Computed values

Within hybrid DFT (HSE06), PbTl$_3$Cl$_5$ in P4$_1$, tetragonal is found to have a computed E$_g$ (direct) of 3.93 eV, a computed E$_{gap}$ with SO coupling of 3.43 eV and a computed direct gap E$_g$,dir with spin-orbit coupling included of 3.43 eV.
BaTeO$_3$ in Pnma, orthorhombic was studied in r²SCAN with spin–orbit coupling, where its energy separation of the spin-split valence bands equals 0.00 meV, its VB spin-splitting coefficient α equals 0.00 eV Å, its spin splitting Δ$_{CB}$ equals 0.00 meV and its coefficient α of the linear-in-k spin splitting in the conduction band equals 0.00 eV Å.
CaSr$_2$Si$_2$ in P4/mbm, tetragonal was studied in DFT (r2SCAN), where its formation energy per atom equals -0.46 eV atom⁻¹.
delafossite CuEuO$_2$ was studied in hybrid DFT (HSE06), where its computed E$_g$ equals 2.03 eV.
Au$_5$Ni in Amm2, orthorhombic was studied in DFT (r2SCAN), where its unsigned on-site spin magnetic moment (Ni, w/ SOC) equals 0.72 Bohr magnetons.
Within r²SCAN+rVV10, PdCd$_2$Br$_8$ in C2/m, monoclinic is found to have a hull distance of 74 meV per atom, a cohesive energy per atom of 2.35 eV atom⁻¹ and a mass per unit volume of 4.88 g/cc.
InCs$_2$I$_5$ in I4mm, tetragonal was studied in hybrid DFT (HSE06), where its computed E$_g$ equals 2.35 eV.
Within r²SCAN+rVV10, Pa2Br8F in Immm is found to have a V/N of 37.7 Å3/atom.
Within DFT (r2SCAN), Ta2Mn3Ge in P63/mmc is found to have a formation energy per atom of -0.22 eV atom⁻¹.
RhNbHf$_2$ in P4/mmm, tetragonal was studied in DFT (r2SCAN), where its orbital-resolved DOS at E$_F$ for Hf 5d (eV⁻¹ per Hf atom) equals 0.76, its orbital-resolved DOS at E$_F$ for Nb 4d (eV⁻¹ per Nb atom) equals 1.02 and its orbital-resolved DOS at E$_F$ for Rh 4d (eV⁻¹ per Rh atom) equals 0.46.
Zn$_3$Cu$_4$Pt in Pmma, orthorhombic was studied in DFT (r2SCAN), where its formation energy per atom equals -0.18 eV atom⁻¹.
Within DFT (r2SCAN), La3Au2In3 in P-62m is found to have an Im ε$_{inter}$ at ħω = 0.5 eV of 67, an Im ε$_{inter}$ at ħω = 0.75 eV of 51, an Im ε$_{inter}$ at ħω = 1 eV of 46, an Im ε$_{inter}$ at ħω = 1.25 eV of 33, an Im ε$_{inter}$ at ħω = 1.5 eV of 27 and an Im ε$_{inter}$ at ħω = 2 eV of 17.
Ga$_6$ZnCa in P4/mmm, tetragonal was studied in DFT (r2SCAN), where its Drude plasma frequency equals 5.47 eV, its RMS Fermi velocity equals 9.79 ×10⁵ m/s, its product of electrical resistivity ρ and carrier mean free path λ equals 17.5 ×10⁻¹⁶ Ω m², its lowest Drude plasma frequency equals 3.54 eV, its max. plasma freq. equals 6.21 eV and its resistivity–mean free path product along the best axis equals 14.2 ×10⁻¹⁶ Ω m².
Within DFT (r2SCAN), MgCaBa$_2$ in Imm2, orthorhombic is found to have a formation energy per atom of 0.00 eV atom⁻¹.
Within DFT (r2SCAN), Ti10Sn3Bi3 in P-62m is found to have a ρ × λ (worst axis) of 52.1 ×10⁻¹⁶ Ω m² and a spin polarisation of the current of -3 %.
NbTi$_3$ in I4/mmm, tetragonal was studied in DFT (r2SCAN), where its unscreened plasma energy of the conduction electrons equals 4.06 eV, its minimum unscreened plasma energy over polarizations equals 3.95 eV, its first (lowest) plasmon energy equals 9.85 eV, its negative of the ratio of the real to the imaginary part of the permittivity at 633 nm equals 0.07, its solar absorptance of an opaque sample equals 36 % and its daylight transmittance of a 10 nm film equals 24 %.